Calculated properties

Crystal; Space group; Method; Theoretical band gap [eV]; experimental value
TiFeGe; P-62m; r²SCAN; 0.00; -
lithium beryllium phosphide LiBe4P3; I-4m2; r²SCAN; 1.11; -
sinhalite (MgAlBO4); -; HSE; 8.31; -
Ni2Al5; C2/c; r²SCAN; 0.00; -
AlPO4; I-4; DD-RSH-CAM; 9.14; AlPO4 (phase not stated): optical gap 8.1 eV
Cs2HgPb; Cmcm; HSEsol; 0.63; -
gadolinium niobium oxide Gd2NbO5; Cm; r²SCAN; 0.90; -
lead titanium oxide PbTiO3; Pcca; r²SCAN; 2.80; -
strontium platinum telluride Sr3PtTe4; P-1; r²SCAN; 0.90; -
TlFeO(CO3); Pnma; HSE; 2.58; -
Na4CdOF4; P42/m; HSE; 3.42; -
iridium vanadium oxide IrVO3; P-1; r2SCAN+U; 0.00; -